Simulation summary

Crystal, Space group, Method, Perceptual lightness L*, a* coordinate in CIELAB color space, CIELAB b*, Chroma (C*ab)
CaB₄, P4/mbm, r2SCAN, 60, 0.00, 1, 1
Sn₂Pd₆As, P6̄2m, r2SCAN, 82, -2, 7, 8
HfCoZn, Cmcm, r2SCAN, 79, -2, 2, 3
CoFe₂V, P4/mmm, r2SCAN, 78, 0.00, -2, 2
AlMn, P4/nmm, r2SCAN, 78, 3, 4, 5
MnScB₄, P6/mmm, r2SCAN, 75, -1, 4, 4
YMgIn, P63/mmc, r2SCAN, 72, 4, 2, 4
Pt₂Pd₄Ca, I4/mmm, r2SCAN, 80, 1, 4, 4